First-principles data

the dissociation of TaO2I into TaO2 and I in the gas phase was studied in PBE0-D3(BJ)//ωB97X-D3(BJ) (remark: not checked against measurements), where its 0 K bond dissociation energy equals 3.18 eV.